First-principles data

Compound	Symmetry	Case	Theory	Remark	Result
Ru3Ir2Ni2	R-3m	-	DFT-PBEsol	-	average volume per atom 13 Å3/atom
Fe7Co	I4/mmm, No. 139	-	PBEsol+DMFT	-	largest lasting magnetic moment of any d shell in the paramagnetic regime 1.819 μ_B; highest instantaneous on-site magnetic moment of the d electrons 2.358 μ_B
ZrSnPtSe6	R3, No. 146	at 1 GPa	r2SCAN+D3(BJ)	-	average volume per atom 24 Å3/atom
Zn2GeTiP4	I-4, No. 82	-	SevenNet-0 (machine-learned potential)	-	bulk elastic modulus 63 GPa
δ-Ni2Al3	-	-	DFT-PBEsol	-	theoretical band gap 0.0 eV
RbScTe2	P63/mmc, No. 194	-	hybrid DFT (HSE06)	-	theoretical band gap 1.7 eV
Ti2ZnGa3	Cmmm, No. 65	-	OFR2	doubtful: it includes the strain energy of another functional's geometry	enthalpy of formation -0.4 eV/atom
InBi2	P6/mmm, No. 191	-	optB88-vdW	doubtful	mean carrier speed at the Fermi energy 10.08 10⁵ m/s
Hf3TiC3N	Amm2	-	DFT-PBEsol	-	near-Fermi-level density of states (DOS, window half-width ≈ 0.2 eV) 0.195 states/eV per atom
La2Pt3Ag3	Amm2, No. 38	+3.6% biaxial strain in the (001) plane	DFT (r2SCAN)	-	theoretical band gap 0.0 eV
C4H10O	P1	at 3 GPa	rVV10	doubtful	change in cell volume -13.53 %
BaMoSe3	P63/mmc, No. 194	-	DFT-PBEsol	-	near-Fermi-level density of states (DOS, window half-width ≈ 0.2 eV) 0.432 states/eV per atom; spin polarization near E_F 59.49 %; largest on-site spin moment 1.093 μ_B
CaIn2Te4	I422, No. 97	-4.5% biaxial strain in the (001) plane	hybrid DFT (HSE06)	-	theoretical minimum vertical band gap 1.458 eV; direction-averaged hole mass m_h (harmonic mean) 0.395 m_e; strain energy 26.10 meV/atom; direction-averaged in-plane stress σ_ip (positive for tension) -2.959 GPa
MgZn5Se6	R3, No. 146	-	DFT-PBEsol	-	average volume per atom 23 Å3/atom
SrCoCuGa2	P4/mmm, No. 123	-	MACE-MPA-0 (machine-learned potential)	-	Voigt–Reuss–Hill shear modulus 32.40 GPa; E_Hill 83.12 GPa; C11 186.9 GPa; C12 5.08 GPa; C13 13.51 GPa; C33 139.2 GPa
CoNi7Si2Ge2	Pm	+2% biaxial strain in the (010) plane, other dimensions held	DFT (r2SCAN)	-	near-Fermi-level density of states (DOS, window half-width ≈ 0.4 eV) 0.446 states/eV per atom; strain energy 10.60 meV/atom; direction-averaged in-plane stress σ_ip (positive for tension) 7.310 GPa